[r²SCAN+D3(BJ)] MgPbBr4 (P2/m), sheet, 2 layers: cleavage energy E_cl = 0.2 J/m2